Simulation summary

With GGA-PBE, we obtain for the (001) surface of K2Th5Si12 (space group Immm) a surface energy γ of 0.06 J/m².
With r²SCAN+rVV10, we obtain for TiRh$_{3}$H(100) (space group Pm-3m) a surface energy γ of 2.78 J/m².
Calculations on Sr$_{2}$ThC$_{6}$(110) (space group I4/mmm) with r²SCAN+rVV10 yield a surface energy γ of 0.62 J/m².
Calculations on CaB$_{2}$C$_{2}$(001) (space group I4/mcm) with r²SCAN+rVV10 yield a surface energy γ of 1.57 J/m².
With r2SCAN meta-GGA, we obtain for the (110) surface of Dy3Ag4Ge4 (space group Immm) a surface energy γ of 1.28 J/m².
With GGA-PBE, we obtain for the (100) surface of CuHg3Te4 (space group P-43m) a surface energy γ of 0.19 J/m².
Calculations on ThCr2Si2-type LuIr$_{2}$Si$_{2}$(001) with r²SCAN+rVV10 yield a surface energy γ of 1.99 J/m².
Calculations on Ca$_{2}$Pt$_{3}$Ga(10-11) (space group R-3m) with r2SCAN meta-GGA yield a surface energy γ of 1.30 J/m².
Calculations on the (11-2) surface of LaCuC (space group C2/m) with r2SCAN meta-GGA yield a surface energy γ of 0.79 J/m².
Calculations on Na$_{2}$Y$_{8}$Au$_{9}$(001) (space group I4/mmm) with r²SCAN+rVV10 yield a surface energy γ of 0.29 J/m².
With r²SCAN+rVV10, we obtain for PbTi$_{2}$SnO$_{6}$(010) (space group P1) a surface energy γ of 0.53 J/m².
Calculations on the (211) surface of CaSn3 (space group Pm-3m) with r²SCAN+rVV10 yield a surface energy γ of 0.69 J/m².
Calculations on CsPaO$_{3}$(110) (space group Pm-3m) with r2SCAN meta-GGA yield a surface energy γ of 0.87 J/m².
With r2SCAN meta-GGA, we obtain for BaNi$_{2}$Ge$_{2}$(103) (space group I4/mmm) (spin-unpolarized) a surface energy γ of 0.75 J/m².
Calculations on Cu$_{2}$Al$_{3}$(10-10) (space group P-3m1) with r2SCAN meta-GGA yield a surface energy γ of 1.20 J/m².
Calculations on AcPt$_{2}$Si$_{2}$(311) (space group C2/m) with r2SCAN meta-GGA yield a surface energy γ of 1.20 J/m².
With r2SCAN meta-GGA, we obtain for Li$_{2}$PdPb(110) (space group F-43m) a surface energy γ of 0.74 J/m².
With r2SCAN meta-GGA, we obtain for C15 Laves phase BaRh$_{2}$(111) a surface energy γ of 0.80 J/m².
With GGA-PBE, we obtain for La$_{2}$IrAg(110) (space group Fm-3m) a surface energy γ of 0.64 J/m².
With GGA-PBE, we obtain for the (100) surface of ThRu (space group Pm-3m) (remark: perhaps lowered by a distortion) a surface energy γ of 0.99 J/m².
With r²SCAN+rVV10, we obtain for W$_{2}$O$_{2}$Se$_{5}$(010) (space group C2/c) a surface energy γ of 0.20 J/m².
With GGA-PBE, we obtain for NbRh$_{4}$(101) (space group I4/m) a surface energy γ of 2.42 J/m².
With r2SCAN meta-GGA, we obtain for ScBeAlC$_{2}$(11-20) (space group P3m1) a surface energy γ of 2.61 J/m².
Calculations on CaHf$_{2}$Pd$_{2}$(001) (space group I4/mmm) (differently terminated) with r2SCAN meta-GGA yield a surface energy γ of 1.33 J/m².
With r2SCAN meta-GGA, we obtain for Mg$_{3}$Co$_{2}$O$_{6}$(110) (space group C2/m) (spin-unpolarized) a surface energy γ of 1.78 J/m².
With r²SCAN+D4, we obtain for the (103) surface of CuKrAt (space group P4/nmm) a surface energy γ of 0.07 J/m².
Calculations on the (311) surface of HfSi2 (space group Fddd) with r2SCAN meta-GGA yield a surface energy γ of 1.79 J/m².
With r2SCAN meta-GGA, we obtain for Ta$_{2}$N(10-11) (space group P-31m) a surface energy γ of 2.94 J/m².
Calculations on LaPoF(10-12) (space group P6$_{3}$/mmc) with r²SCAN+rVV10 yield a surface energy γ of 0.73 J/m².
Calculations on Li$_{2}$BaI$_{4}$(112) (space group I422) with r²SCAN+rVV10 yield a surface energy γ of 0.26 J/m².
With r2SCAN meta-GGA, we obtain for Pd$_{2}$TiAl(10-12) (space group P6$_{3}$/mmc) a surface energy γ of 1.74 J/m².
With r2SCAN meta-GGA, we obtain for the (001) surface of TiW3 (space group Immm) a surface energy γ of 3.18 J/m².